{"formula": "clean Ru(0001)", "case": "reaction [C4H9S]* + HfCl4 → Cl* + [C4H9S]HfCl3 at a full inhibitor layer of butanethiol (bound by BuSH → C4H9S* + ½ H2; 5.7 per nm²), less one molecule per cell,, 1.57 nm² cell, gas at 10 Pa", "xc": "transition-state theory on optB88-vdW//r2SCAN+rVV10", "remark": "not checked against measurements; from a constrained structure, not a true saddle; the separated products may be too high; the top may be a constrained point on the way into the layer; with estimated vibrations", "log10 of the net rate per site in s⁻¹, ignoring competing reactions (150 °C)": -9.0, "log10 of the net rate per site in s⁻¹, ignoring competing reactions (250 °C)": -7.2, "log10 of the net rate per site in s⁻¹, ignoring competing reactions (350 °C)": -6.0}
{"formula": "methylated amorphous SiO₂ with 2.8 × 10¹⁴ Si-CH₃/cm² and 1.4 × 10¹⁴ OH/cm² (SiOCH model)", "case": "reaction [C4H12NSi]* + Ru(cymene)(chd) → [C4H12NSi]Ru(cymene)* + chd (Ru(cymene)(chd) = (1,3-cyclohexadiene)(p-cymene)ruthenium) at a full inhibitor layer of bis(dimethylamino)dimethylsilane (bound by SiMe2(NMe2)2 + H* → SiC4H12N* + C2H7N; 0.7 per nm²), 1.45 nm² cell, gas at 10 Pa", "xc": "transition-state theory on r2SCAN+rVV10", "remark": "not checked against measurements; from a constrained structure, not a true saddle; one patch of a glass that a learned potential made; the products lie above the transition state; the slab may have a lower form; the top may be a constrained point on the way into the layer; with estimated vibrations", "log10 of the net rate per site in s⁻¹, ignoring competing reactions (150 °C)": -26.3, "log10 of the net rate per site in s⁻¹, ignoring competing reactions (250 °C)": -21.3, "log10 of the net rate per site in s⁻¹, ignoring competing reactions (350 °C)": -17.9}